Computed values

Ti₃Mo₅ (Imm2, no. 44) was studied in PET-OMAD-S (machine-learned potential), where its lowest optical phonon at the zone centre (negative if imaginary) equals 97.55 cm⁻¹.
Ir5CuAl4 (P4/mmm) was studied in SCAN, where its calculated band gap equals 0.0 eV.
Na2Zn2AsP (P-4m2) was studied in PET-OMAD-S (machine-learned potential), where its formation energy equals -0.2 eV per atom.
Zn₂Sn₂SiO₈ (C2/m, no. 12) was studied in MACE-MPA-0 (machine-learned potential) (remark: without LO-TO splitting), where its highest zone-center phonon equals 763 cm⁻¹.
Cs₂SnCl₂At₂ (I4/mmm, no. 139) (at 1 GPa) was studied in DFT-r2SCAN, where its electron effective mass equals 0.26 electron masses.
CaPd₄O₈ (R3̄m, no. 166) (-1.5% biaxial strain in the (0001) plane) was studied in DFT (LDA), where its volume equals 13 Å³ per atom.
Within TASK, LiAgGa₂Se₄ (I4̄, no. 82) is found to have an electron effective mass of 0.25 electron masses.
LuPo (Fm3̄m, no. 225) was studied in PBEsol+SOC, where its density of states within about 0.2 eV of the Fermi level equals 0.678 states/eV per atom.
Within MACE-MPA-0 (machine-learned potential), Sr₂AuCd₃ (Imm2, no. 44) (remark: without LO-TO splitting) is found to have a highest zone-center phonon of 119 cm⁻¹.
Within PET-OMat-S (machine-learned potential), Cu2InBi2 (P21/m) is found to have a lowest optical phonon at the zone centre (negative if imaginary) of 28.75 cm⁻¹.
Within HISS, Sr₅Ag (P4/mmm, no. 123) (+2% biaxial strain in the (100) plane) is found to have a density of states within about 0.2 eV of the Fermi level of 1.005 states/eV per atom and a mean in-plane stress, positive in tension of 0.595 GPa.
Within SCAN, Cs₂O (Pnma, no. 62) is found to have a formation energy of -1.1 eV per atom. As measured, Cs2O (hexagonal, R-3m) has a formation enthalpy of -346 kJ/mol (298 K).